DFT results

At the rev-vdW-DF2 level, the activated complex for fluorine diffusion into the (010) face of NiSi terminated by nickel and silicon (axes b < a < c, the most weakly bound atom of an adsorbed layer of 5.2 F atoms/nm² (3 per cell), with the others left on the surface, between its most stable site up to 2.15 Å deep and that 2.15 to 4.3 Å deep) (remark: a whole plane shifted sideways, so it may depend on the slab's size) shows a signed vertical distance of F above the clean slab's top atoms of -2.20 Å, a nearest-neighbor F–Si distance of 1.68 Å, a nearest-neighbor F–Ni distance of 2.09 Å, a distance from F to its nearest F neighbor in the adlayer of 4.32 Å and a net charge on fluorine (Bader partitioning) of -0.92 e.